Simulation summary

Calculations on tetragonal MgMn2S4 (I4_1/amd) with r2SCAN yield a ΔEf of -1.09 eV per atom. Calculations on tetragonal ordered BeTe0.5S0.5 (I-42d) with r2SCAN+rVV10 yield a ΔEf of -0.78 eV per atom. With r2SCAN, we obtain for rhombohedral LiFe6Ge4 (R-3m) a ΔEf of -0.11 eV per atom. With r2SCAN+U, we obtain for grattarolaite (Fe3O3(PO4)) a ΔEf of -1.97 eV per atom. Calculations on tetragonal AcNbO4 (I4_1/a) with r2SCAN yield a ΔEf of -3.42 eV per atom. With HSE06, we obtain for triclinic Ni6O7 (P-1) a ΔEf of -1.30 eV per atom. Calculations on hexagonal TmFe4B (P6/mmm) with r2SCAN yield a ΔEf of -0.20 eV per atom. Calculations on orthorhombic chromium(III) molybdate with r2SCAN+U yield a ΔEf of -2.06 eV per atom. With r2SCAN, we obtain for trigonal MnTi2S6 (P-3m1) a ΔEf of -1.26 eV per atom. With r2SCANh, we obtain for NiCrTiS4 (Imma) a ΔEf of -1.19 eV per atom. With r2SCAN+rVV10, we obtain for K2Cu(CO3)2 (Fdd2) a ΔEf of -1.65 eV per atom. Calculations on orthorhombic PbZrS3 (Pnma) with HSE06+D3 yield a ΔEf of -1.31 eV per atom. With HSE06+D3, we obtain for monoclinic CaCo4(TeO3)4Cl2 (C2/c) a ΔEf of -1.44 eV per atom. With r2SCAN, we obtain for tetragonal Nb3Mn3C (I4_1md) a ΔEf of -0.27 eV per atom. Calculations on orthorhombic lanthanum vanadium trioxide (Pnma) with r2SCAN+U yield a ΔEf of -3.27 eV per atom. Calculations on InAl2Sb3 (Cc) with r2SCAN+rVV10 yield a ΔEf of -0.23 eV per atom. With r2SCAN, we obtain for Mn2Ga3 (P-3m1) a ΔEf of -0.15 eV per atom. With r2SCAN, we obtain for D019 Mn3Ga (P63/mmc) a ΔEf of -0.15 eV per atom. Calculations on rhombohedral InGeTe3 (R-3) with r2SCAN+rVV10 yield a ΔEf of -0.27 eV per atom. With r2SCAN, we obtain for LaRh2P2 (P4/nmm) a ΔEf of -1.23 eV per atom. With r2SCAN, we obtain for rhombohedral SrHfP2 (R-3m) a ΔEf of -1.40 eV per atom. With r2SCAN+rVV10, we obtain for orthorhombic LiAu2Bi (Cmcm) a ΔEf of -0.26 eV per atom. With r2SCAN, we obtain for tetragonal TmCoIn5 (P4/mmm) a ΔEf of -0.28 eV per atom. With r2SCAN+U, we obtain for orthorhombic LaMoO3 (Pnma) a ΔEf of -2.96 eV per atom.